According to HSE06, an oxygen vacancy near the a-Al₂O₃/β-Ga₂O₃(-201) interface (3.1 Å into the β-Ga2O3 from interface 2, at a site bonded to 3 Ga) (remark: one site in one model; a metastable level; this method missed its lab check; includes rebonding) has a vertical level above valence band of β-Ga2O3 (charge +1 to +2) of 1.50 eV, a relaxation energy after the vertical transition (charge +1 to +2) of 2.10 eV and a mass-weighted displacement ΔQ between the charge states (+2/+1) of 10.9 amu^½ Å.